At the PET-OMat-S (machine-learned potential) level, Ga7N2P2Sb3 (R3m) shows a lowest optical-branch frequency at the BZ center (negative for an imaginary mode) of 23.13 cm^-1. At the PET-MAD-S 1.6 (machine-learned potential) level, CsZn4N2As (P4/mmm) shows a volume per atom of 17 Å^3/atom.